compound	space group	case	functional	remark	result
C	Fd3̄m, no. 227	vacancy paired with substitutional oxygen, net magnetization 0 μB (q = +2), 1 μB (q = +1)	HSE	may be a broken-symmetry spin state; such values missed their lab check	reorganization energy in charge state +2, from the optimized geometry of charge state +1 0.12 eV; Huang–Rhys factor on the q = +2 potential energy surface, starting from the q = +1 structure 1.4; effective phonon energy ħΩ in charge state +2, along the +2/+1 configuration coordinate 84 meV; reorganization energy in charge state +1, from the optimized geometry of charge state +2 0.12 eV; Huang–Rhys factor on the q = +1 potential energy surface, starting from the q = +2 structure 1.4; effective phonon energy ħΩ in charge state +1, along the +2/+1 configuration coordinate 87 meV
wurtzite GaN	P63mc	B on Ga's site next to a vacancy of N, net spin 1 μB at charge +2 and 0 μB at charge +1, in a metastable form at charge +1	r²SCAN	one charge is never the lowest (negative U); from an extrapolated curve; such values missed their lab check	reorganization energy in charge state +2, from the optimized geometry of charge state +1 0.80 eV; Huang–Rhys factor on the q = +2 potential energy surface, starting from the q = +1 structure 34